Compound & Symmetry & System & Method & Remark & Maximum stable charge state [e] & Minimum stable charge q$_{min}$ [e] \\
\hline
wurtzite OZn & P6$_3$mc & Si$_\text{i}$ center & r2SCAN with HSE06 band edges & a lower state may be missing; a further charge may be stable & 4 & 3 \\